Computed values

| crystal | space group | case | functional | remark | result |
|---|---|---|---|---|---|
| β-Ga<sub>2</sub>O<sub>3</sub> | C2/m, monoclinic | F<sub>O</sub>–Li<sub>Ga</sub> center, charge +2, spin 3/2, on the Ga site with 4 O at a mean 1.84 Å and the O site with 4 Ga at a mean 2.01 Å, about Cs symmetry, nucleus: Li with 1 F at 1.79 Å and 3 O at 1.88 to 1.89 Å, part of the defect, 1.88 Å from the atom with the most spin | hybrid DFT (HSE06) | the ground state is unsure | isotropic ⁷Li hyperfine coupling a -3.86 MHz; axial ⁷Li hyperfine coupling b (A∥ = a + 2b) -0.82 MHz; quadrupole coupling eQVzz/h of ⁷Li -0.06 MHz; net spin on the atom (in its Voronoi cell) -0.005 electrons; net s spin on the atom (in its PAW sphere) -0.001 electrons; net p spin on the atom (in its PAW sphere) -0.003 electrons |
| MgO | - | Ga<sub>Mg</sub>–Li<sub>Mg</sub> center, charge -1, spin 1/2, about C2v symmetry, nucleus: Li with 6 O at 2.10 to 2.21 Å, part of the defect, 2.9 Å from the atom with the most spin | r2SCAN on HSE06 geometries | this charge is never the stable one | isotropic ⁷Li hyperfine coupling a 0.82 MHz; axial ⁷Li hyperfine coupling b (A∥ = a + 2b) 0.53 MHz; quadrupole coupling eQVzz/h of ⁷Li -0.03 MHz; net spin on the atom (in its Voronoi cell) 0.001 electrons |
| wurtzite GaN | P63mc | Li on Ga's site next to interstitial Li, charge 0, spin 1/2, about Cs symmetry, nucleus: Li with 4 N at 1.85 to 2.29 Å, 1 Li at 2.03 Å and 3 Ga at 2.47 to 2.58 Å, part of the defect, 3.11 Å from the atom with the most spin | r2SCAN on HSE06 geometries | - | isotropic ⁷Li hyperfine coupling a 5.77 MHz; axial ⁷Li hyperfine coupling b (A∥ = a + 2b) 0.49 MHz; quadrupole coupling eQVzz/h of ⁷Li -0.40 MHz; net spin on the atom (in its Voronoi cell) 0.000 electrons |